Computed values

## BaCaO6Ti2 [P4/mmm, No. 123]
MACE-MPA-0 (machine-learned potential) results
formation energy: -3.2 eV atom⁻¹

## C4Ge3Si7 [R3m, No. 160]
rev-vdW-DF2 results
formation energy: 0.2 eV atom⁻¹

## AgAuB2C2 [P-3m1]
PET-OMat-S (machine-learned potential) results
remark: doubtful: it includes the strain energy of another functional's geometry
formation energy: 0.4 eV atom⁻¹

## CuFeOS [Pm, No. 6]
GGA-PBEsol results
formation energy: -0.6 eV atom⁻¹

## Nb3WCo12 [P4/mmm]
revPBE results
remark: doubtful: it includes the strain energy of another functional's geometry
formation energy: -0.1 eV atom⁻¹

## B2Fe3Ni3 [P21, No. 4]
GGA-PBE results
formation energy: -0.2 eV atom⁻¹

## Sn2GeTe3 [P-3m1]
PET-MAD-S 1.6 (machine-learned potential) results
formation energy: -0.2 eV atom⁻¹

## BiCa2NbO6 [I4/m, No. 87]
GGA-PBEsol results
formation energy: -2.5 eV atom⁻¹

## MoS3SeW [Cm, No. 8]
MACE-MPA-0 (machine-learned potential) results
remark: doubtful: it includes the strain energy of another functional's geometry
formation energy: -0.8 eV atom⁻¹

## GeSSe3Sn [P3m1, No. 156]
GGA-PBE results
remark: doubtful: it includes the strain energy of another functional's geometry
formation energy: -0.2 eV atom⁻¹

## Cu2GaO4Sc [P312, No. 149]
MACE-MPA-0 (machine-learned potential) results
formation energy: -2.0 eV atom⁻¹

## AlCu [P4/nmm, No. 129]
SevenNet-0 (machine-learned potential) results
formation energy: -0.2 eV atom⁻¹
observed: AlCu (C2/m): formation enthalpy -9.8 kcal/mol (298 K)

## AsBiGeHg [R3m, No. 160]
rSCAN results
remark: doubtful: it includes the strain energy of another functional's geometry
formation energy: 0.3 eV atom⁻¹

## CdHg8MgSe10 [P3m1, No. 156]
GGA-PBEsol results
formation energy: -0.3 eV atom⁻¹

## Co3Si4V2 [P-3m1, No. 164]
GGA-PBE results
remark: doubtful: it includes the strain energy of another functional's geometry
formation energy: -0.3 eV atom⁻¹

## Ag2HfS6W [R3, No. 146]
GGA-PBE results
formation energy: -0.5 eV atom⁻¹